First-principles data

In2BAl3N6 [Cm] / SevenNet-0 (machine-learned potential) (remark: without LO-TO splitting) / highest Γ-point phonon frequency: 909 cm^-1